DFT results

columbium (Nb) (space group Im-3m, no. 229), under 8 GPa pressure; PBE; lattice constant a: 3.259 Å; density: 8.913 g/cm³; mean distance to the nearest neighbour: 2.822 Å; shortest distance from Nb to its first shell of neighbours: 2.822 Å; longest distance from Nb to its first shell of neighbours: 2.822 Å; change in volume: -4.165 %; vs experimental value: Nb (bc cubic, Im-3m) at ambient pressure: density 8.57 g/cm³ (293 K); Nb (bcc, Im-3m) at ambient pressure: a = 3.294 Å (293 K, X-ray diffraction)
Li5PS4Cl2 (space group Amm2, no. 38), -1% (001) biaxial strain; PBEsol; hole mass (harmonic mean over directions): 1.265 m_e; energy relative to the unstrained cell: 0.847 meV/atom; mean in-plane stress, positive in tension: -0.696 GPa
TiVMnRu (space group P4mm, no. 99), lattice fixed to that of TiVMnFe; PBEsol; mean distance to the nearest neighbour: 2.461 Å; mean distance from the Ru site to its 14 nearest neighbours: 2.679 Å
PbSb2O6 (space group P-31m), +0.5% biaxial strain in the (11-20) plane; PBE; strain normal to the (11-20) plane: -0.369 %
Ag2Cd (space group I4/mmm), -1.5% biaxial strain in the (001) plane; PBEsol (remark: without LO-TO splitting); highest zone-center phonon frequency: 140 cm-1
Y4InN5 (space group R-3m, no. 166), lattice fixed to that of Sc4InN5; PBE; hole mass (harmonic mean over directions): 0.412 m_e
Cd2SSe (space group Cm), Cm order with 56% unlike pairs; r2SCAN; density: 5.137 g/cm³; mean distance to the nearest neighbour: 2.575 Å; lattice constant a: 15.70 Å; lattice constant b: 4.255 Å; lattice constant c: 10.11 Å; β of the conventional cell: 105.3 °
B1 titanium(IV) carbide, under 8 GPa pressure; PBE; density of states within about 0.2 eV of the Fermi level: 0.147 states/eV per atom